r2SCAN+rVV10 gives the (0001) face of α-quartz SiO2 with 9.7 geminal silanols per nm², after 3.5 OH per nm² were substituted by Cl (1.44 nm² slab cell) a highest occupied level of the slab (relative to vacuum) of -8.11 eV and a lowest unoccupied level of the slab (relative to vacuum) of -1.98 eV.
r2SCAN+rVV10 predicts that the etch step H(g) → H (on the site's own Si), with the surface's Si-Si (the named bond) parted (the first reaction of H• near the Si-Si back bond of (*Si)(*SiH)SiH2; once the site has reacted with 1 H2) on (110) surface of silicon with every outermost atom terminated by a single hydrogen atom (A_cell = 1.25 nm²) (remark: its k-points omit Γ, so the gap may be too wide) has a highest occupied level of the slab (before the step, relative to vacuum) of -5.32 eV and a lowest unoccupied level of the slab (before the step, relative to vacuum) of -3.25 eV.